Computed values

CoNi₄Sc (space group F-43m) by r2SCAN → calculated band gap 0.00 eV
AgBiTe2 (space group R-3m) by HSE06 with spin-orbit coupling → calculated band gap 0.14 eV [observed: AgBiTe2 (rocksalt (B1), Fm-3m): band gap = 0.3 eV]